Computed values

[HSEsol] Ag1 La1 O4 Ti1 in I4mm, No. 107: theoretical band gap = 3.0 eV
[PBE+D3(BJ)] Al3 As2 P1 in I-4m2, No. 119: bulk modulus = 78 GPa